an additional germanium atom in the amorphous SiO2 matrix (defect charge +1, EF at mid-gap, mean over cells (lowest-energy site in each)) was studied in DFT-r2SCAN (remark: not checked against measurements; a learned potential made the glass), where its solution energy relative to bulk Ge equals 2.92 eV and its insertion energy relative to an isolated Ge atom equals -0.96 eV. Within PBEsol on r²SCAN geometries, interstitial Sn in TiSi2 (Fddd) (remark: not checked against measurements; it pushes an atom of Si off its site) is found to have a solution energy of Sn relative to bulk Sn of 3.68 eV. Within r²SCAN+rVV10, one Ne atom in non-crystalline Si2N2O (lowest-energy site in one cell, centered 2.73 Å from the nearest atom of the pristine glass, shortest contact Ne–N 2.76 Å) (remark: not checked against measurements; a learned potential made the glass) is found to have an incorporation energy relative to the isolated gas species (negative if bound) of -0.09 eV and a zero-point energy correction to the solution energy of 0.02 eV. One triplet O2 molecule in organosilicate glass (SiCOH) with one methyl group to three Si (modelled as Si30C10O55H30) (at one cell's lowest site, centred 2.93 Å from the nearest atom of the undisturbed glass, closest contact O to H 2.85 Å) was studied in r²SCAN+rVV10 (remark: not checked against measurements; the glass is a bond-switching model; the search can miss sites where the gas takes an electron or reacts), where its incorporation energy relative to the isolated gas species (negative if bound) equals -0.26 eV and its zero-point energy correction to the solution energy equals 0.02 eV. Within DFT-r2SCAN, a molybdenum interstitial (Mo(i)) in nickel monosilicide (Pnma) (remark: not checked against measurements; it pushes an atom of Ni off its site) is found to have a solution energy of Mo relative to bulk Mo of 2.12 eV. a single Ga impurity atom in a borosilicate glass of composition four B to 15 Si (defect charge +3, EF at mid-gap, mean over cells (lowest-energy site in each)) was studied in HSE06 on r²SCAN geometries (remark: not checked against measurements; the glass is a bond-switching model), where its insertion energy relative to an isolated Ga atom equals 4.15 eV. Within optB86b-vdW on r²SCAN geometries, ruthenium incorporated on the hafnium sublattice (Ru(Hf)) in hafnium(III) nitride (Fm-3m) (rich limits from the elemental reference phases or the onset of spontaneous vacancy formation, neglecting secondary compound phases) (remark: not checked against measurements) is found to have a Ru impurity formation energy in the Hf-rich limit, referenced to bulk Ru of 4.14 eV and a Ru impurity formation energy in the N-rich limit, referenced to bulk Ru of 2.48 eV. Interstitial F in W (Im-3m) (most stable site, F next to 4 W, F taken from HF with release of H2) was studied in r²SCAN+rVV10 on rescaled r²SCAN geometries (remark: not checked against measurements), where its solution energy without ZPE correction equals 5.66 eV and its impurity solution energy after r2SCAN zero-point correction equals 5.64 eV.